DFT results

Formula  Case  Functional  Remark  Result
a-SiO2 (4.1 OH/nm²)  reaction O-H* + RuO4 → O-RuO3(OH)*, 1.45 nm² surface unit cell, gas-phase pressure of 10 Pa  transition-state theory on ωB97M-V//r2SCAN+rVV10  r2SCAN+rVV10 missed its lab check on sticking probabilities; its electronic state is in doubt; one patch of a glass that a learned potential made; the slab has a lower form  Arrhenius activation energy of the reaction from the adsorbed state (250 °C) 1.44 eV; log10 of the rate constant of the reaction from the adsorbed state in s⁻¹ (250 °C) -2.8; log10 of the reverse rate constant in s⁻¹ (250 °C) 10.5; log10 of the forward rate per site in s⁻¹, ignoring the reverse reaction (250 °C) -8.9
amorphous Si3N4 with 4.3×10¹⁴ cm⁻² NH2 and 4.3×10¹⁴ cm⁻² NH  reaction N-H* + MoCl5 → N-MoCl4* + HCl at a full inhibitor layer of CF3COOH (bound by CF3COOH + NH2* → C2O2F3* + NH3; 3.4 per nm²), less one molecule per cell,, 1.16 nm² surface unit cell, gas-phase pressure of 10 Pa  transition-state theory on rev-vdW-DF2//r2SCAN+rVV10  not checked against measurements; its edge-sharing tetrahedra may be unusually reactive; one patch of a glass that a learned potential made; the slab has a lower form; with estimated vibrations  Arrhenius activation energy of the reaction from the adsorbed state (400 °C) 1.26 eV; log10 of the rate constant of the reaction from the adsorbed state in s⁻¹ (400 °C) 3.8; log10 of the reverse rate constant in s⁻¹ (400 °C) 12.3; log10 of the reaction probability per collision (400 °C) -7.8